Calculated properties

A (001)-oriented film of CaPdIn2 (≈8-Å-thick layer) was studied in HSE06, where its DOS near EF (about ±0.2 eV) equals 0.576 states/eV per atom.
Within r²SCAN, Ti4Ru2Fe4Ir2ZnGa3 in Fmm2, no. 42 is found to have a DOS near EF (about ±0.4 eV) of 0.516 states/eV per atom, a spin polarization P close to the Fermi level of -45.62 % and a largest single-site spin moment (m_max) of 2.104 μ_B.
Within PET-OMAD-S (machine-learned potential), Mg3Y3CuSi2 in P-62m, no. 189 is found to have an elastic constant C44 of 67.55 GPa, a Poisson's ratio (Voigt–Reuss–Hill average) of 0.212, a polycrystalline P-wave velocity of 5.661 km/s, a transverse acoustic velocity vT in polycrystalline form of 3.423 km/s and a Debye temperature from elastic wave velocities of 410.6 K.
Within GGA-PBEsol, Fe_Mn in MnAgIn2Te4 in I-42m, no. 121 (site fraction 1/4) is found to have a DOS near EF (about ±0.4 eV) of 0.341 states/eV per atom, a spin polarization P close to the Fermi level of -68.07 %, a net spin magnetic moment per cell of 15.41 μ_B and a largest single-site spin moment (m_max) of 4.006 μ_B.
Mg15AgSi8 in Cm, no. 8 was studied in r²SCAN, where its a-axis length equals 13.98 Å, its lattice parameter b equals 8.294 Å and its c equals 10.61 Å.
Within PET-MAD-S 1.6 (machine-learned potential), BaMgAu2Al2 in P-3m1, no. 164 is found to have a formation energy per atom of -0.7 eV/atom.
GaAl3P2Sb2 in Amm2 was studied in SCAN0, where its theoretical largest eigenvalue gap in the neighborhood of the Fermi level equals 1.828 eV and its theoretical energy gap between occupied and unoccupied states equals 1.828 eV.
YPdAuAg in I-4m2, no. 119 was studied in GGA-PBEsol, where its formation energy per atom equals -0.6 eV/atom.
Within vdW-DF2, N_O (site 1 of 3) in Yb2Si2O7 in C2/m, no. 12 (x_N = 14.3%) is found to have a DOS near EF (about ±0.4 eV) of 0.462 states/eV per atom.
Within GGA-PBEsol, Rb_Cs in Cs2MoF6 in P-3m1, no. 164 (site fraction 1/6) is found to have a DOS near EF (about ±0.4 eV) of 0.464 states/eV per atom, a spin polarization P close to the Fermi level of 100 %, a net spin magnetic moment per cell of 6 μ_B and a largest single-site spin moment (m_max) of 1.225 μ_B.
Measurements on ZnSe (F-43m) find a bulk modulus of 61.8 GPa. Within HSE06, rock salt ZnSe is found to have a compression modulus of 79 GPa.
Within PET-OMat-S (machine-learned potential), a SrVZnF6(11-20) slab in P312, no. 149 (slab thickness = 10.8 Å) is found to have a surface energy γ of 0.6 J/m2.
a ScPd2AgGa2(11-20) slab in P-3m1, no. 164 (slab thickness = 8.8 Å) was studied in r2SCAN+D3(BJ), where its surface energy γ equals 1.7 J/m2.
Within r2SCAN+rVV10, Sb_Mg in akimotoite (MgSiO3) in R-3, no. 148 (site fraction 1/14) is found to have a substitution energy of 9.3 eV.
NaBGeO4 in I-4 was studied in HSE06, where its theoretical largest eigenvalue gap in the neighborhood of the Fermi level equals 6.548 eV and its theoretical energy gap between occupied and unoccupied states equals 6.548 eV.
Within r2SCAN+D3(BJ), a two-dimensional (2D) nanosheet of 1T'-WTe2 in P2_1/m, no. 11 (4 ML) is found to have an energy of cleavage of 0.4 J/m2.